Simulation summary

1. amorphous SiO2 surface with an OH density of 4.1 nm⁻², reaction nPrCOOH → C4H7O2* + H* (by O-H scission, opening one of the surface's Si-O bonds; nPrCOOH = butanoic acid), 1.45 nm² cell, gas at 10 Pa: transition-state theory on HSE06-D3(BJ)//r2SCAN+rVV10 (remark: r2SCAN+rVV10 missed its lab check on sticking probabilities; one patch of a glass that a learned potential made; the slab has a lower form; with estimated vibrations) log10 of the rate constant of the reaction from the adsorbed state in s⁻¹ (250 °C) 0.7